First-principles data

Formula, Case, Theory, Remark, IAO atomic charge of zirconium in the electronic ground state [e]
(100)-oriented orthorhombic Hf0.5Zr0.5O2 on amorphous SiO2, Zr atom (bonded to 1 N at 1.95 Å and 6 O at 2.12 to 2.37 Å; bonded to the added N; 1.5 Å into the orthorhombic Hf0.5Zr0.5O2 from the interface) at an O vacancy with added N (charge -1; 0.8 Å into the orthorhombic Hf0.5Zr0.5O2 from the interface) in a stack, HSE06, one small model of the interface; the alloy is an ordered stand-in, 1.43